Simulation summary

## rhombohedral RbLaO$_{2}$(10$\bar{1}$4) on cubic zinc selenide (110)
r2SCAN+rVV10 with HSE06 band edges results
VBO (RbLaO$_{2}$ relative to ZnSe): -0.186 eV
CBO (RbLaO$_{2}$ relative to ZnSe): 2.22 eV

## cubic cesium fluoride (100) on rhombohedral indium fluoride (11$\bar{2}$0)
r2SCAN+rVV10 with HSE06 band edges results
VBO (CsF relative to InF$_{3}$): 3.59 eV
CBO (CsF relative to InF$_{3}$): 4.50 eV

## monoclinic Bi$_{2}$In$_{4}$S$_{9}$(101) on monoclinic arsenic telluride (100)
r2SCAN+rVV10 with HSE06 band edges results
VBO (Bi$_{2}$In$_{4}$S$_{9}$ relative to As$_{2}$Te$_{3}$): -0.876 eV
CBO (Bi$_{2}$In$_{4}$S$_{9}$ relative to As$_{2}$Te$_{3}$): 0.763 eV

## rhombohedral calcium cyanamide (01$\bar{1}$2) on cubic rubidium oxide (100)
r2SCAN+rVV10 with HSE06 band edges results
VBO (CaCN$_{2}$ relative to Rb$_{2}$O): -3.24 eV
CBO (CaCN$_{2}$ relative to Rb$_{2}$O): -1.14 eV

## P42/nmc HfO2(100) on P63mc AlN(11-20)
r2SCAN+rVV10 with HSE06 band edges results
VBO (HfO$_{2}$ relative to AlN): -1.63 eV
CBO (HfO$_{2}$ relative to AlN): -0.973 eV

## cubic barium magnesium tungstate (110) on rhombohedral Ba$_{3}$As$_{2}$O$_{8}$(01$\bar{1}$2), lattice match 2
r2SCAN+rVV10 with HSE06 band edges results
VBO (Ba$_{2}$MgWO$_{6}$ relative to Ba$_{3}$As$_{2}$O$_{8}$): 0.381 eV
CBO (Ba$_{2}$MgWO$_{6}$ relative to Ba$_{3}$As$_{2}$O$_{8}$): -1.60 eV

## Cmc21 Ge2ON2(100) on I-42d CuGaS2(101)
r2SCAN+rVV10 with HSE06 band edges results
VBO (Ge$_{2}$ON$_{2}$ relative to CuGaS$_{2}$): -2.37 eV
CBO (Ge$_{2}$ON$_{2}$ relative to CuGaS$_{2}$): -0.0915 eV

## α-BiTaO$_{4}$(010) on cubic zinc sulfide (110)
r2SCAN+rVV10 with HSE06 band edges results
VBO (BiTaO$_{4}$ relative to ZnS): -1.32 eV
CBO (BiTaO$_{4}$ relative to ZnS): -0.507 eV